| Compound | Space group | System | Method | Remark | Result |
|---|---|---|---|---|---|
| ordered MgS0.8Se0.2 | I4/mmm, tetragonal | gold replacing magnesium (next to 2 S and 4 Se), 1/25 substitution | r²SCAN+D4 | doubtful: the moment doesn't fit the electron count, so bands are partly filled on this k-mesh | total spin moment ms of the cell 0.778 Bohr magnetons; largest atomic spin magnetic moment 0.227 Bohr magnetons |
| Zr2Ni4ZnAl(10-10) slab | P-3m1, trigonal | d_slab = 7.0 Å | DFT-LDA | - | DOS within ~0.2 eV of EF 0.689 states/eV per atom |
| GaAl2As3 | Pm, monoclinic | neutral aluminum antisite on the arsenic site (site 6 of 6), 24-atom supercell | HSE06 hybrid DFT | doubtful: the moment doesn't fit the electron count, so bands are partly filled on this k-mesh | calculated width of the largest electronic gap close to EF 0.472 eV; calculated HOMO-LUMO gap 0.000 eV; total spin moment ms of the cell 0.500 Bohr magnetons; largest atomic spin magnetic moment 0.060 Bohr magnetons |
| MgRhNiIn | F-43m | (110) surface, 4.4 Å film | DFT (PBEsol) | - | surface energy σ 1.35 J/m^2 |
| Y5TiN6 | C2/m, monoclinic | sulfur replacing nitrogen (site 1 of 2), 1/18 substitution | DFT (PBEsol) | - | DOS within ~0.4 eV of EF 0.200 states/eV per atom |
| TiW2Al5 | P4/mmm | neutral Al-on-Ti antisite, 32-atom cell | DFT (PBEsol) | - | DOS within ~0.4 eV of EF 0.577 states/eV per atom |
| 4H-Ag | P63/mmc | Cr substituting for Ag (site 2 of 2), 1 in 36 | DFT (PBEsol) | - | DOS within ~0.4 eV of EF 0.303 states/eV per atom; spin polarization near EF 3.98 %; total spin moment ms of the cell 4.513 Bohr magnetons; largest atomic spin magnetic moment 3.882 Bohr magnetons |
| Au5Cu2Ni2 | Imm2, orthorhombic | - | SevenNet-0 (machine-learned potential) | - | transverse sound velocity vt of the polycrystalline aggregate 1.103 km/s; θD from elastic constants 151.1 K |
| CaLa2Ag6 | P6/mmm, hexagonal | - | r2SCAN meta-GGA | - | DOS within ~0.4 eV of EF 0.653 states/eV per atom |
| NbMoNi2Al4 | P-4m2, tetragonal | neutral missing aluminum atom (next to 4 Al, 4 Nb and 4 Ni), 32-atom supercell | DFT (PBEsol) | - | DOS within ~0.4 eV of EF 0.845 states/eV per atom |
| Nb4Pt5Sn5 | I-4 | - | HSE06 hybrid DFT | - | calculated width of the largest electronic gap close to EF 1.298 eV; calculated HOMO-LUMO gap 1.298 eV |
| MgCrFe2B4 | Pmmm | - | r2SCAN meta-GGA | - | unit-cell parameter a 2.895 Å; cell parameter along the b axis 2.931 Å; length of lattice vector c 8.509 Å |
| Mn2FeSn | F-43m, cubic | - | r2SCAN meta-GGA | - | DOS within ~0.4 eV of EF 0.906 states/eV per atom; spin polarization near EF -55.76 %; largest atomic spin magnetic moment 3.667 Bohr magnetons |
| Hf2VS4Te2 | C2/m, monoclinic | two-dimensional structure, 1-layer slab | r²SCAN+D3(BJ) | - | work function 5.70 eV |
| Mn8V3FeAl4 | Pm-3m, cubic | - | PET-OMat-S (machine-learned potential) | - | transverse sound velocity vt of the polycrystalline aggregate 3.886 km/s; θD from elastic constants 555.8 K |
| Ta4SnC2P | - | (11-20) film, about 8 Å thick (on the ordered crystal's own axes) | optB88-vdW | - | calculated energy band gap 0.00 eV |